1. La$_{2}$CuGaSe$_{5}$ (Cmc2$_{1}$), zirconium replacing lanthanum (ZrLa), 4a (0, 0.12, 0): hybrid DFT (HSE06) (remark: further charges may be stable) ε(+/0) − E$_{v}$ 1.25 eV, E$_{c}$ − ε(+/0) 0.16 eV
2. RhSbS(100) surface (P2$_{1}$3), SbS termination above Rh, from the bulk band edges: hybrid DFT (HSE06) EA 4.2 eV
3. Co4Pt5 (I4/mmm), (110) surface, ending in Co over 2 Pt: DFT (r2SCAN) mean tensile surface stress (τ$_{11}$ + τ$_{22}$)/2 2.4 N/m
4. SnP$_{2}$O$_{7}$(100) surface (P-1), 2 O termination above O, from the bulk band edges: hybrid DFT (HSE06) EA 4.0 eV